First-principles data

| crystal | space group | functional | volume [Å³/atom] |
|---|---|---|---|
| tetragonal InMgRh₂ | P4/mmm | r2SCAN | 15.6 |